Task: estimate the r2SCAN meta-GGA result for MoN12WZr6 (space group Cm) (ε_[010] = +0.5%, uniaxial) (remark: doubtful).
Answer: orientationally averaged effective hole mass (harmonic average) 1.641 m₀

Q: What does DFT (PBEsol) give for In2O5Si (space group Pnma)?
A: The orientationally averaged effective hole mass (harmonic average) is 3.712 m₀.

Q: What does DFT (PBEsol) give for RbCuF6 (space group R-3m)?
A: The theoretical Eg^dir is 0.472 eV.

Task: estimate the r2SCAN meta-GGA result for In3Al2Sb5 (space group C2/m).
Answer: ⟨d⟩ from the Al site to its 6 NNs 2.877 Å

Q: What does r2SCAN meta-GGA give for Al4Co4NbTaTi2 (space group Cm) (+3% (001) biaxial strain)?
A: The a-axis length is 6.034 Å, the unit-cell parameter b is 8.763 Å, the c-axis lattice parameter is 6.616 Å, the crystallographic density Dx is 6.954 g/cm^3, the average nearest-neighbour interatomic distance is 2.482 Å and the shortest bond length from Ta to its first coordination sphere is 2.588 Å.

Task: estimate the GFN1-xTB (tight binding) result for Ag8Ga (space group I4/mmm) (remark: without LO-TO splitting).
Answer: highest optical phonon frequency at Γ 151 cm^-1

Q: What does LAK give for CrV3Zr2 (space group R-3m) (remark: doubtful: it includes the strain energy of another functional's geometry)?
A: The formation energy per atom is 0.15 eV atom⁻¹.

Q: What does MS-PBEl give for Pd2Se3 (space group R-3)?
A: The near-Fermi-level density of states (DOS, window half-width ≈ 0.2 eV) is 0.470 states/eV per atom.